MACE-MPA-0 (machine-learned potential) run on AuMnRhTa in I-4m2 finished: volume per atom = 15.7 Å^3/atom
HSE06 run on Bi2CsF7 in Cmmm finished: calculated direct gap Eg,dir = 4.891 eV
LDA run on LiNa2PSe4 in I-4 finished: softest optical mode frequency at q = 0 (negative if unstable) = -25.69 cm-1
PBEsol+DMFT run on BrCsO6Pd in P312 finished: largest lasting magnetic moment of any d shell in the paramagnetic regime = 0.024 Bohr magnetons, largest unscreened (instantaneous) d-shell local moment = 1.119 Bohr magnetons
r²SCAN run on ordered Sr0.5Ca0.5N2 in C2, uniaxial strain ε = +2% along [010] finished: softest optical mode frequency at q = 0 (negative if unstable) = 143.0 cm-1
HSE06 run on Ba2OS in R-3m finished: formation energy from the elements = -2.37 eV/atom
mBJ run on Zn3S2Se in R3m finished: calculated direct gap Eg,dir = 3.102 eV
AM05 run on In4N3Sb in P3m1 finished: electronic density of states near the Fermi level (within about 0.2 eV) = 0.192 states/eV per atom
evGW0@r2SCAN run on BeCd3S2Se2 in R3m finished: calculated energy gap = 2.01 eV
GFN1-xTB (tight binding) run on W3MoSe8 in P-6m2, -2.4% biaxial strain in the (0001) plane (remark: doubtful: it relaxed to a cell whose proportions differ from the given one's by over 8%) finished: softest optical mode frequency at q = 0 (negative if unstable) = 16.68 cm-1
r²SCAN run on CoGa3Y2 in Cm, fixed Y2CoSn3 cell finished: electronic density of states near the Fermi level (within about 0.2 eV) = 0.774 states/eV per atom, unscreened plasma energy averaged over polarisation directions = 3.016 eV, mean ρ0 × λ over crystal directions = 18.41 10⁻¹⁶ Ω m²
PBEsol run on BaO3Sr2 in P-3m1 finished: G_Hill = 49.97 GPa, aggregate Young's modulus Y (VRH) = 125.8 GPa, stiffness matrix element C11 = 149.7 GPa, stiffness matrix element C12 = 52.36 GPa, stiffness matrix element C13 = 56.55 GPa